Computed values

We ran HSE06+BSE on a sheet of Mo2SSe2Te (Cm) (1 layer) and found that its binding energy of the first direct exciton is 0.487 eV and its excitation energy of the lowest-lying bright excitonic state is 1.430 eV.